Zr₂VCN₂ (space group Imm2) by TM => density of states within about 0.2 eV of the Fermi level 0.509 states/eV per atom
AlCu (space group Pnma), constrained to the AuAl lattice by PBEsol => density of states within about 0.2 eV of the Fermi level 0.323 states/eV per atom
ZnIn₂Zr (space group I4/mmm) by TPSS => density of states within about 0.2 eV of the Fermi level 0.690 states/eV per atom, mean Fermi velocity 4.724 10⁵ m/s
TiV4W (space group F-43m), +2% biaxial strain in the (001) plane by WC => density of states within about 0.2 eV of the Fermi level 1.468 states/eV per atom
MgWCl6 (space group R-3) by PBEsol => density of states within about 0.2 eV of the Fermi level 1.236 states/eV per atom, shear modulus (Hill average) 20.52 GPa, Young's modulus (Hill average) 49.93 GPa, elastic constant C11 50.61 GPa, elastic constant C12 9.98 GPa, elastic constant C13 21.04 GPa
Au₄Nb (space group I4/m), -2.4% strain along [001], no Poisson relaxation by HSEsol => density of states within about 0.2 eV of the Fermi level 0.620 states/eV per atom, energy relative to the unstrained cell 7.976 meV/atom, uniaxial stress, positive in tension -6.383 GPa
Ni₃Sr (space group R3̄m) by OFR2 => density of states within about 0.2 eV of the Fermi level 0.960 states/eV per atom, mean Fermi velocity 2.812 10⁵ m/s
Zn₅Mo (space group Cmmm) by r²SCAN => density of states within about 0.2 eV of the Fermi level 0.331 states/eV per atom, shear modulus (Hill average) 65.87 GPa, Young's modulus (Hill average) 168.9 GPa, Poisson's ratio (Hill average) 0.282, longitudinal speed of sound in a polycrystal 5.107 km/s, transverse speed of sound in a polycrystal 2.812 km/s